Computed values

With r2SCAN, we obtain for Co on the Cr site (site 2 of 3) in rhombohedral Cr2Se3 in #148 (25% Co-doped) a lattice parameter a of 6.278 Å, a c of 16.89 Å, a doped-site bond distance d_avg, averaged over the 6 nearest neighbours of 2.472 Å and a relative change in mean atomic volume of -6.054 %.